Calculated properties

According to r2SCAN's bands fitted to HSE06's (with spin-orbit coupling), BiBO3 (bismuth orthoborate) [P21/c, #14] has a band gap of the bands used, in HSE06 with spin-orbit coupling of 3.94 eV.

According to r2SCAN's bands fitted to HSE06's (with spin-orbit coupling), KLiZnO2 [C2/m] has a band gap of the bands used, in HSE06 with spin-orbit coupling of 3.90 eV.

At the r2SCAN's bands fitted to HSE06's (with spin-orbit coupling) level, sulvanite Cu3NbTe4 [P-43m] shows a band gap of the bands used, in HSE06 with spin-orbit coupling of 1.41 eV.

According to r2SCAN's bands fitted to HSE06's (with spin-orbit coupling), Pb2P2S6 (lead hexathiohypodiphosphate) [P21/c, #14] has a band gap of the bands used, in HSE06 with spin-orbit coupling of 2.61 eV.

At the r2SCAN's bands fitted to HSE06's (with spin-orbit coupling) level, Bi3ScS6 [R-3, #148] shows a band gap of the bands used, in HSE06 with spin-orbit coupling of 2.00 eV.

At the r2SCAN's bands fitted to HSE06's (with spin-orbit coupling) level, beta-NaFeO2-type magnesium silicon nitride (temperature: 900, bands: hse06, carriers: holes, doping: 19) shows a band gap of the bands used, in HSE06 with spin-orbit coupling of 5.53 eV.

At the r2SCAN's bands fitted to HSE06's (with spin-orbit coupling) level, PbLa2S4 [I-42d, #122] shows a band gap of the bands used, in HSE06 with spin-orbit coupling of 2.53 eV.

According to r2SCAN's bands fitted to HSE06's (with spin-orbit coupling), Ca3SbN [Pm-3m, #221] has a band gap of the bands used, in HSE06 with spin-orbit coupling of 0.97 eV.

At the r2SCAN's bands fitted to HSE06's (with spin-orbit coupling) level, AgZn2InSe4 [I-42m, #121] (temperature: 900, bands: hse06, carriers: electrons, doping: 19) shows a band gap of the bands used, in HSE06 with spin-orbit coupling of 1.40 eV.

At the r2SCAN's bands fitted to HSE06's (with spin-orbit coupling) level, Mg2HgTe3 [Cc, #9] shows a band gap of the bands used, in HSE06 with spin-orbit coupling of 1.80 eV.

At the r2SCAN's bands fitted to HSE06's (with spin-orbit coupling) level, HgZn4Se5 [R3m, #160] shows a band gap of the bands used, in HSE06 with spin-orbit coupling of 1.14 eV.

At the r2SCAN's bands fitted to HSE06's (with spin-orbit coupling) level, tetragonal BaO2 [I4/mmm] shows a band gap of the bands used, in HSE06 with spin-orbit coupling of 3.80 eV.

According to r2SCAN's bands fitted to HSE06's (with spin-orbit coupling), inverse spinel magnesium indium oxide [Imma, #74] has a band gap of the bands used, in HSE06 with spin-orbit coupling of 2.97 eV.

According to r2SCAN's bands fitted to HSE06's (with spin-orbit coupling), Sn2SeS [Pmc21, #26] (temperature: 600, bands: hse06, carriers: electrons, doping: 19) has a band gap of the bands used, in HSE06 with spin-orbit coupling of 0.85 eV.

According to r2SCAN's bands fitted to HSE06's (with spin-orbit coupling), SrPo (strontium polonide) [Fm-3m, #225] has a band gap of the bands used, in HSE06 with spin-orbit coupling of 1.43 eV.

According to r2SCAN's bands fitted to HSE06's (with spin-orbit coupling), Sr4Se3S [R-3m, #166] has a band gap of the bands used, in HSE06 with spin-orbit coupling of 2.96 eV.

At the r2SCAN's bands fitted to HSE06's (with spin-orbit coupling) level, MgB4 (magnesium tetraboride) [Pnma, #62] shows a band gap of the bands used, in HSE06 with spin-orbit coupling of 0.69 eV.

At the r2SCAN's bands fitted to HSE06's (with spin-orbit coupling) level, IrTe6I3 [R-3c, #167] shows a band gap of the bands used, in HSE06 with spin-orbit coupling of 1.16 eV.

At the r2SCAN's bands fitted to HSE06's (with spin-orbit coupling) level, Ba3In2P4 [C2/c, #15] shows a band gap of the bands used, in HSE06 with spin-orbit coupling of 1.81 eV.

At the r2SCAN's bands fitted to HSE06's (with spin-orbit coupling) level, AgMg2GaSe4 [I-42m] shows a band gap of the bands used, in HSE06 with spin-orbit coupling of 2.46 eV.

According to r2SCAN's bands fitted to HSE06's (with spin-orbit coupling), Al2Te3 [Cc] has a band gap of the bands used, in HSE06 with spin-orbit coupling of 2.01 eV.

According to r2SCAN's bands fitted to HSE06's (with spin-orbit coupling), Ca4PBr5 [C2/m] (temperature: 300, bands: hse06, carriers: electrons, doping: 19) has a band gap of the bands used, in HSE06 with spin-orbit coupling of 2.94 eV.

According to r2SCAN's bands fitted to HSE06's (with spin-orbit coupling), Cu2BeGeS4 [I-42m, #121] has a band gap of the bands used, in HSE06 with spin-orbit coupling of 1.64 eV.

According to r2SCAN's bands fitted to HSE06's (with spin-orbit coupling), CsIn5S8 [C2/m, #12] has a band gap of the bands used, in HSE06 with spin-orbit coupling of 2.37 eV.

According to r2SCAN's bands fitted to HSE06's (with spin-orbit coupling), YSb3S6 [P21/m, #11] has a band gap of the bands used, in HSE06 with spin-orbit coupling of 1.49 eV.

According to r2SCAN's bands fitted to HSE06's (with spin-orbit coupling), ZnGaAsS [R3m] has a band gap of the bands used, in HSE06 with spin-orbit coupling of 1.81 eV.

According to r2SCAN's bands fitted to HSE06's (with spin-orbit coupling), As2Te2S [R-3m, #166] has a band gap of the bands used, in HSE06 with spin-orbit coupling of 0.83 eV.

At the r2SCAN's bands fitted to HSE06's (with spin-orbit coupling) level, MgCdZn2Te4 [I-4] (temperature: 300, bands: hse06, carriers: electrons, doping: 19) shows a band gap of the bands used, in HSE06 with spin-orbit coupling of 2.04 eV.

At the r2SCAN's bands fitted to HSE06's (with spin-orbit coupling) level, AgScS2 [R3m, #160] shows a band gap of the bands used, in HSE06 with spin-orbit coupling of 2.04 eV.

According to r2SCAN's bands fitted to HSE06's (with spin-orbit coupling), Zn3TeSe2 [Cc, #9] has a band gap of the bands used, in HSE06 with spin-orbit coupling of 2.09 eV.

At the r2SCAN's bands fitted to HSE06's (with spin-orbit coupling) level, Al2SnTe [I-42d] shows a band gap of the bands used, in HSE06 with spin-orbit coupling of 1.47 eV.

According to r2SCAN's bands fitted to HSE06's (with spin-orbit coupling), antiperovskite Sr3SbN [Pm-3m] has a band gap of the bands used, in HSE06 with spin-orbit coupling of 0.86 eV.